As on Ga's site in GaAl3P4 [P-43m] (an ordered alloy) was studied in r²SCAN, where its distance from the As atom to its nearest neighbour, P (charge 0) equals 2.50 Å and its displacement of the As atom from the lattice site (charge 0) equals 0.01 Å.